Formula  Space group  System  measured  Method  Remark  Calculated bandgap energy [eV]
1T-HfSe$_{2}$  -  -  band gap = 1.13 eV (n-type)  HSEsol  -  0.84
O3-CoNaO$_{2}$  R$\bar{3}$m, rhombohedral  at p = 20 GPa  -  B3LYP  doubtful: the step to a band edge, which was taken from another method's bands, may not hold here  4.26